We ran optB86b-vdW on r2SCAN geometries on Mn solute in tantalum heminitride (space group P-31m) (rich limits set by the pure elements or spontaneous vacancies, ignoring other compounds) (remark: the same calculation in r2SCAN missed its lab check) and found that its Q (V_Ta mechanism, equilibrium, Ta-rich, from the most stable site) is 5.40 eV and its activation energy for Ta-vacancy-mediated diffusion at equilibrium under N-rich conditions, referenced to the most stable site is 3.85 eV.